- Sb2SeTe2, sheet, two layers, parallel, Te over Te: LDA computed band gap 0.33 eV